Computed values

1. Lu4HfZrN6 [C2/m]: r2SCAN formation energy -2.1 eV/atom
2. Ga$_{2}$B$_{2}$N$_{2}$SbAs [Cm]: PBEsol formation energy -0.1 eV/atom
3. YRhAl$_{5}$ [P4/mmm]: BLYP formation energy -0.7 eV/atom
4. LiIn$_{2}$PS$_{2}$ [I$\bar{4}$m2]: LDA (remark: doubtful: it includes the strain energy of another functional's geometry) formation energy -0.7 eV/atom
5. HfZrCrMo$_{3}$ [R3m]: PBEsol formation energy -0.1 eV/atom
6. BeCdSeTe [I2$_{1}$2$_{1}$2$_{1}$]: LDA formation energy -0.5 eV/atom
7. LuSnSbO$_{6}$ [P312]: r²SCAN+D3(BJ) formation energy -2.4 eV/atom
8. Au$_{3}$TeSe$_{3}$Br [R3m]: PET-OMat-S (machine-learned potential) formation energy 0.0 eV/atom
9. RbKPtF$_{6}$ [P312]: SOGGA formation energy -2.1 eV/atom
10. B8P5Sb3 [Pm]: PET-OMAD-S (machine-learned potential) formation energy 0.0 eV/atom
11. ordered CdGe$_{0.5}$Si$_{0.5}$N$_{2}$ [I$\bar{4}$]: LDA+SOC (remark: doubtful: it includes the strain energy of another functional's geometry) formation energy -0.5 eV/atom
12. ZnAlPSe [R3m]: PET-OMAD-S (machine-learned potential) formation energy -0.6 eV/atom
13. ordered PbS$_{0.8}$Se$_{0.2}$ [C2/m]: PBEsol formation energy -0.6 eV/atom
14. As3PTe6 [Cm]: HSE06+D3(BJ) formation energy 0.0 eV/atom
15. ordered KCaP$_{0.5}$As$_{0.5}$ [P4mm]: LDA formation energy -0.9 eV/atom
16. Mg$_{4}$IrCu [I422]: vdW-DF-cx formation energy -0.2 eV/atom
17. La3Zn2Ge [P4/mmm]: SCAN (remark: doubtful: it includes the strain energy of another functional's geometry) formation energy -0.5 eV/atom
18. CuAgHgSnS$_{4}$ [I$\bar{4}$]: PBEsol+D3(BJ) formation energy -0.4 eV/atom
19. Hg2SeTe [I-42d]: PET-OMat-S (machine-learned potential) formation energy -0.2 eV/atom
20. CsSnAlF$_{6}$ [P1]: PBEsol formation energy -3.0 eV/atom
21. MgRuAgSi [F-43m]: HSE06 (remark: doubtful: it includes the strain energy of another functional's geometry) formation energy -0.1 eV/atom
22. TaNbCo10 [C2/m]: r²SCAN+rVV10 formation energy 0.0 eV/atom
23. InAl3AsPSb2 [Cm]: PBEsol formation energy -0.2 eV/atom
24. AgPdZn2 [P4/mmm]: WC (remark: doubtful: it includes the strain energy of another functional's geometry) formation energy -0.3 eV/atom